Simulation summary

TiNbCrN3 [Imm2] / TPSS / mean density of states in a window of roughly ±0.2 eV centred on E<sub>F</sub>: 0.529 states/eV per atom / spin polarisation of the electronic states near the Fermi level: 19.17 % / highest spin magnetic moment among all atomic sites: 2.379 μ_B
beta-Y2Si2O7 [C2/m], +2.25% shear strain between [010] and [100] / DFT-PBE / hole effective mass (harmonic mean over directions): 2.684 m_0 / total energy per atom referenced to zero strain: 1.075 meV atom⁻¹ / shearing stress: 1.148 GPa
In<sub>5</sub>GaP<sub>6</sub> [Pm], under uniaxial strain of -4.5% in the [010] direction / DFT (LDA) / a-axis lattice constant: 7.170 Å / lattice parameter b: 3.888 Å / c: 10.07 Å / ρ: 4.910 g/cm^3 / mean NN distance: 2.446 Å / min. P–1NN distance: 2.348 Å
BaAg5 [P6/mmm], -0.8% biaxial strain in the (0001) plane / PET-OMat-S (machine-learned potential) / total energy per atom referenced to zero strain: 0.602 meV atom⁻¹ / mean in-plane stress σ<sub>∥</sub> (positive = tensile): -0.522 GPa
LiF<sub>2</sub>, sheet, same cell size and shape as AgF<sub>2</sub> / BLYP / work function: 7.4 eV
indium(I) chloride (InCl), sheet / WC / electron effective mass: 0.34 m_0
CdHfCl6 [R-3m] / DFT-PBE (remark: doubtful: it includes the strain energy of another functional's geometry) / heat of formation: -1.6 eV atom⁻¹
cubic perovskite RbMgF3 [Pm-3m] / DFT-r2SCAN / average volume per atom: 13 Å³/atom
cesium tellurium iodide (Cs<sub>2</sub>TeI<sub>6</sub>) [Fm-3m], +1.2% [110]/[001] shear strain / DFT-PBEsol (remark: without LO-TO splitting) / highest phonon wavenumber at q = 0 (without LO–TO splitting): 163 cm-1
wurtzite gallium arsenide [P6<sub>3</sub>mc] / DFT-PBE (remark: doubtful: it includes the strain energy of another functional's geometry) / total energy per atom referenced to the zinc-blende (B3) structure: 12.48 meV atom⁻¹
Ti<sub>2</sub>NbMoO<sub>8</sub> [Pm] / DFT-PBE / heat of formation: -2.6 eV atom⁻¹
CsAuSe [Cmcm] / PBE0@PBE / calculated band gap: 3.2 eV
HfZrC2 [Imma] / DFT-PBEsol / mean density of states in a window of roughly ±0.4 eV centred on E<sub>F</sub>: 0.154 states/eV per atom / configurational energy (R-3m ordering taken as zero): 0.258 meV atom⁻¹
HgZnS<sub>2</sub> [Cm], uniaxial [010] strain of +3%, laterally clamped / MACE-MPA-0+D3(BJ) (machine-learned potential) / total energy per atom referenced to zero strain: 5.449 meV atom⁻¹ / tension-positive uniaxial stress: 2.525 GPa
WSiC<sub>2</sub> [Pm], uniaxial [010] strain of +1.5%, laterally clamped / SevenNet-l3i5 (machine-learned potential) / total energy per atom referenced to zero strain: 3.000 meV atom⁻¹ / tension-positive uniaxial stress: 5.355 GPa
CuZnSn<sub>2</sub>O<sub>6</sub> [R3], pressurized to 8 GPa / DFT-HSE06 / calculated band gap: 0.0 eV